DFT results

[PBEsol] Cl substituting for Al at the Σ3 (112)[1-10] symmetric tilt grain boundary in CsCl-type IrAl, one solute atom per 0.88 nm² (remark: not checked against measurements): impurity segregation energy at the most favourable site with respect to a substitutional lattice site in bulk IrAl (negative = exothermic) = -0.99 eV